Calculated properties

According to r2SCAN, polar orthorhombic (Pca21) ZrO2 with La on 12.5% of the cation sites and compensating vacancies on 3.12% of the O sites (stress-free, one quasi-random Zr28La4O62 cell, single domain, axis 1 the long one and 3 along the polarization as counted from fluorite) (remark: not checked against measurements; the polar phase is strongly distorted; functionals disagree widely) has a piezoelectric constant d33 of -0.5 pm/V and a piezoelectric constant d33,f of a clamped film (along c) of -1.40 pm/V.

At the rev-vdW-DF2//r²SCAN+rVV10 level, (tert-butyl)phosphine adsorbed on a-Si₂N₂O (NH₂: 1.7 nm⁻², OH: 3.4 nm⁻², NH: 3.4 nm⁻²) (1.18 nm² surface unit cell) (remark: not checked against measurements; one patch of a glass that a learned potential made; the slab has a lower form) shows a molecular adsorption energy (negative if bound) of -0.48 eV.

At the PBEsol level, antipolar orthorhombic (Pbca) ZrO2 with Sb on 18.8% of the cation sites and compensating vacancies on 4.69% of the O sites (stress-free, one quasi-random Zr26Sb6O61 cell) (remark: not checked against measurements; a more distorted form of the stress-free antipolar phase is lower) shows an energy relative to the polar Pca21 phase of 18.8 meV per formula unit.

At the LAK + Landauer transport level, Ni substituting for Si at the asymmetric 104° grain boundary (2 -3 5)/(-1 0 -1) in MnP-type NiSi (most stable configuration found, antisite areal density 6.33 nm⁻²) (remark: the same calculation in r2SCAN missed its lab check on pure metals' clean boundaries; includes any change in the boundary's own structure; may depend on the cell's size; may not be converged) shows a specific resistance added to the clean boundary's of 0.81 fΩ m².

According to r²SCAN ΔSCF on r²SCAN+rVV10 geometries, a surface O atom (bonded to H and 2 Zn; accepting an H bond from O; 0.2 Å above the adsorbate-free surface's top heavy atom) beside the adsorbed product of the step O-H* + InMe3 → O-InMe2* + CH4 on hydroxylated wz-ZnO(0001) (5.6 μ-OH nm⁻²) (θ = 0.92 nm⁻²) (remark: its lab check passed, but had no case like this; the slab has an unscreened polarization field; the slab's own field lowers the top's lines by roughly 0.2 eV against the substrate's; the product may have lower forms) has a core-level O 1s binding energy (from the vacuum level of the adsorbate-free surface, calibrated to one measured line) of 534.47 eV, a core-level O 1s binding-energy shift (relative to the substrate's own line) of 1.20 eV and an initial-state part of the O 1s shift (relative to the substrate's own line) of 0.16 eV.

According to ωB97M-V//r²SCAN+rVV10, P(NMe2)3 adsorbed on hydroxylated α-Al2O3(0001), with 15.3 bridging OH per nm² (coverage 0.73 per nm², intact) (remark: not checked against measurements) has an adsorption energy (negative if bound) of -0.86 eV.

According to r²SCAN + T-matrix and Boltzmann transport, a zinc-on-magnesium substitution (Zn_Mg) in magnesium oxide (MgO) (electrically neutral) (remark: this method missed its lab check) has a threshold defect concentration (lowering the lattice thermal conductivity at 300 K by 10%) of 5.4e+19 cm⁻³.

At the HSE06 level, interstitial cobalt (Coᵢ) in baddeleyite-type hafnium oxide (charge +1, spin 1, about Ci symmetry, nucleus: O with 1 Co at 2.04 Å and 3 Hf at 2.11 to 2.15 Å, 2.04 Å from the atom with the most spin, mean of 2 alike) shows a net p spin on the atom (in its PAW sphere) of 0.021 electrons.

At the r²SCAN+rVV10//rev-vdW-DF2 level, the reaction Mo(Cp)* → Mo* + (Cp)* on Si-terminated tetragonal MoSi2(112) (remark: this method puts whole depositions too far uphill; the surface itself rearranges) shows a reaction energy (each species adsorbed separately) of 2.46 eV.

At the transition-state theory on PBEsol with r²SCAN+rVV10's prefactor level, a single adsorbed Al atom on Al(111) surface-alloyed with Ge to 25% of the top layer (remark: not checked against measurements; the added element's arrangement is assumed; the prefactor is assumed, and may be tenfold off) shows a rate per path of exchange with a surface atom (25 °C) of 1.5e+08 s⁻¹, a rate per path of exchange with a surface atom (100 °C) of 1.2e+09 s⁻¹, a rate per path of exchange with a surface atom (250 °C) of 1.2e+10 s⁻¹ and a rate per path of exchange with a surface atom (400 °C) of 4.3e+10 s⁻¹.

At the r2SCAN level, a Zn atom (bonded to 4 O; 2.58 Å from the defect) at interstitial H (charge +1; as a hydroxyl; nearest metals Ga at 2.5 Å, Zn at 2.5 Å, Zn at 2.6 Å, Zn at 2.7 Å and In at 2.8 Å) in amorphous In-Ga-Zn oxide (In:Ga:Zn = 1:1:4) (remark: such values missed their lab check; a learned potential made the glass) shows a quadrupole coupling C_Q of ⁶⁷Zn of -23.6 MHz and a field-gradient asymmetry η of 0.81.

At the r²SCAN-D4//ωB97X-D3(BJ) level, the gas-phase dissociative ionization e⁻ + TeO2Cl → TeOCl + O⁺ + 2 e⁻ (remark: not checked against measurements) shows a thermochemical threshold energy at 0 K of 16.23 eV.

At the r²SCAN+SOC level, LuRh₃B₂ (space group P6/mmm) (crystal structure from r2SCAN) shows a mean Fermi velocity of 6.21 ×10⁵ m/s.

According to r²SCAN on r²SCAN+rVV10 geometries, a surface N atom (bonded to 2 H and Si, and to Al of the adsorbate; donating an H bond to N; level with the adsorbate-free surface's top heavy atom) beside intact adsorbed AlHMe2 on NH₂/NH-terminated β-Si₃N₄(0001) with 6.0 NH₂ nm⁻² and 6.0 NH nm⁻² (θ = 0.67 nm⁻²) has a Bader charge of N (ground state) of -1.73 e and a Bader charge of N (with the core hole, counting its charge) of -1.52 e.

At the ωB97X-D3(BJ) level, gaseous SiHFCl⁻ (singlet, anion of: chlorofluorosilyl radical) shows a Si-H distance of 1.545 Å, a Si-F distance of 1.679 Å, a Si-Cl distance of 2.240 Å, a Cl-Si-F angle of 98 degrees, a Cl-Si-H angle of 93 degrees and a F-Si-H angle of 96 degrees.

At the optB88-vdW//rev-vdW-DF2 level, MeCpH adsorbed on Ir(211) (MeCpH: 1-methylcyclopentadiene) (remark: the same calculation in rev-vdW-DF2 missed its lab check) shows an adsorption energy (negative if bound) of -3.30 eV and a formation energy (against CH4(g) and H2(g)) of 3.15 eV.

According to r2SCAN, interstitial F in amorphous In-Ga-Zn oxide (In:Ga:Zn = 10:1:1) (at a site where it rests at charge -1 as a fluoride ion, with F bonded to In at 2.16 Å, In at 2.23 Å, In at 2.34 Å, Fermi level at the conduction band minimum, against ½F2) (remark: a learned potential made the glass; not checked against measurements; one site in one model) has a formation energy (charge -1) of -3.05 eV.

At the LAK on r²SCAN geometries level, an O atom (bonded to 2 In, 1 Ga and 1 Zn; to 1 In, 1 Ga and 1 Zn without the defect; 3.27 Å from the defect) at interstitial H (charge +1; as a hydroxyl; nearest metals Zn at 2.4 Å, In at 2.7 Å, Zn at 2.9 Å, Ga at 3.0 Å and Zn at 3.0 Å) in amorphous InGaZnO4 (cooled at 3 K/ps) (remark: such values missed their lab check; a learned potential made the glass; includes a lasting rearrangement of the glass) shows a quadrupole coupling C_Q of ¹⁷O of 3.60 MHz.

According to r2SCAN, polar orthorhombic ZrO₂ whose cation sites are 3.12% Al and 3.12% Sc, with 1.56% of the O sites vacant to compensate (at zero stress, single quasirandom Zr₃₀AlScO₆₃ supercell without domain walls, tensor axes: 1 long axis, 3 along P (P = 0 in fluorite)) (remark: not checked against measurements) has a piezoelectric constant d33 of -1.5 pm/V, a piezoelectric constant d31 of -4.4 pm/V, a piezoelectric constant d32 of -2.9 pm/V, a piezoelectric constant d15 of -4.9 pm/V, a piezoelectric constant d24 of 12.4 pm/V and a piezoelectric constant d33,f of a clamped film (along c) of -3.60 pm/V.

According to harmonic transition-state theory on optB88-vdW//rev-vdW-DF2, the surface reaction AlF₂* → AlF* + F* on the Al-terminated γ-TiAl(110) surface (remark: the same calculation in rev-vdW-DF2 missed its lab check on barriers) has a log10 of the forward rate constant in s⁻¹ (200 °C) of 6.6, a log10 of the forward rate constant in s⁻¹ (300 °C) of 7.8, a log10 of the forward rate constant in s⁻¹ (400 °C) of 8.6 and a log10 of the backward rate constant in s⁻¹ (300 °C, per site at unit coverages) of 11.1.

At the RPBE + dilute-defect thermodynamics level, a missing aluminum atom (Va_Al) in vanadium trialuminide (Al₃V) (space group I4/mmm) (Wyckoff position 2b (Al), D0_22 phase) (remark: not checked against measurements) shows an effective formation energy at low temperature (stoichiometric crystal) of 1.52 eV.

At the r²SCAN+SOC + Boltzmann transport with a constant relaxation time level, Li2AuGe (space group F-43m) (r2SCAN structure) (remark: the same calculation in r2SCAN missed its lab check on Hall coefficients for a constant mean free path) shows an ordinary weak-field Hall coefficient at 295 K (negative if electron-like) of 1.99 ×10⁻¹⁰ m³/C.

At the r²SCAN+rVV10 level, ZB AlN containing 12.5% zinc and 12.5% hafnium (cation basis) (cell and ions relaxed to zero stress, single Al₃₆Zn₆Hf₆N₄₈ SQS cell) shows a mean Bader charge of Al of 2.49 e, a mean Bader charge of Hf of 2.29 e, a mean Bader charge of Zn of 1.06 e and a mean Bader charge of N of -2.29 e.

At the CCSD(T)//PBE0-D3(BJ) level, the gas-phase reaction CH2CHNH2 → C2H2 + NH3 (remark: not checked against measurements) shows a reaction enthalpy at 298 K of 127.4 kJ/mol.

According to r²SCAN-D4//ωB97X-D3(BJ), electron ionization of gaseous BCl₃(NH₃) with neutral loss of BCl₃ to leave NH₃⁺ and 2 free electrons (remark: not checked against measurements) has a thermochemical threshold energy at 0 K of 10.89 eV.

At the ωB97M-V/SMD//B3LYP-D4 with no outer waters level, [MoO₂(C₆H₅O₂)₂] in water (distorted octahedral, singlet, ligand bound by 2 phenolic O and 2 phenolic OH, protonated at coordinated phenolic O ×2; ligand, in any protonation state: catecholate) shows a HOMO energy of -8.539 eV, a LUMO energy (may be a diffuse state) of -0.107 eV, a continuum solvation energy of -99.1 kJ/mol and a dipole moment of 12.22 D.

At the r²SCAN+rVV10 level, the reaction Ti(NMe2)4 → C8H23N4Ti* + H* (by C-H scission; Ti(NMe2)4 = tetrakis(dimethylamido)titanium) on bare Co(0001) surface (0.84 nm² surface unit cell) (remark: crowded by its periodic images) shows a C-H distance at the transition state (a bond that the reaction breaks) of 1.54 Å, a lower bound on the transition state's imaginary frequency of 991 cm-1 and a zero-point correction to the transition-state energy (relative to the separated reactants) of -0.09 eV.

At the PW6B95-D3(BJ)//ωB97X-D3(BJ) level, the gas-phase silylation HfF4 + Si2H6 → Hf(SiH3)F3 + SiH3F (remark: not checked against measurements) shows a reaction enthalpy at 298 K of 92.0 kJ/mol.

According to rev-vdW-DF2, H loss from CHNH* to give HCN* and H* on the Si-terminated (210) facet of TiSi (axis convention b < c < a) (remark: this method missed its lab check) has an activation barrier from the adsorbed reactant of 1.25 eV.

At the r²SCAN on HSE06 geometries level, the boron-boron pair (B_Si–B_Si) in quartz (silica) (space group P3₂21) (q = -1, S = 1/2, approximately C1 symmetry) shows a net spin on all the B atoms of -0.03 electrons, a net spin on all the O atoms of 1.02 electrons and a net spin on all the Si atoms of 0.00 electrons.

According to r2SCAN, an O atom (bonded to 3 In and 1 Zn; 3.62 Å from the defect) at interstitial H (charge -1; as H on metal; nearest metals In at 1.8 Å, In at 2.1 Å, Zn at 2.3 Å, In at 3.2 Å and In at 3.3 Å) in a-In–Ga–Zn–O with cation ratio In:Ga:Zn = 5:1:3 (remark: not checked against measurements; a learned potential made the glass; usually not the lowest form at this charge; includes a lasting rearrangement of the glass; without the cell's charged background, about 0.2 eV higher per unit of positive charge; with the core hole its sign may differ) has an initial-state O 1s binding-energy shift (relative to its element's mean in the defect-free film) of 0.04 eV and an initial-state O 1s binding-energy shift (relative to the same atom without the defect) of -0.04 eV.

At the RPBE at r²SCAN's lattice level, the hydrogen-vacancy pair (Hᵢ–v_C) in 4H-silicon carbide (space group P6₃mc) (4H polytype, charge +1, Cs symmetry, local vibrational mode: the only one, mainly a stretch of Si-H) (remark: may depend on the cell's size and k-points; rough, as the stretch pulls hard on its neighbours) shows a harmonic wavenumber of 1637 cm-1.